Calculated properties

When BiRuO3 (R3c) is calculated with DFT-PBE, the bulk modulus is 141 GPa.